| Formula | Symmetry | Theory | Result |
|---|---|---|---|
| Ca2Ru2Al | No. 71 | DFT-r2SCAN | unscreened Drude ħω_p 4.70 eV; smallest principal value of unscreened ħω_p 2.12 eV; position of the lowest plasmon resonance 7.89 eV; Q_LSP (−ε′/ε″) at 633 nm 0.13; solar absorptance at zero transmittance 44 %; luminous transmittance of a 10 nm thick film 29 % |
| HfIn3 | No. 139 | DFT-r2SCAN | unscreened Drude ħω_p 4.77 eV; smallest principal value of unscreened ħω_p 4.46 eV; position of the lowest plasmon resonance 12.50 eV; solar absorptance at zero transmittance 41 %; luminous transmittance of a 10 nm thick film 9 %; width of the hyperbolic region 0.00 eV |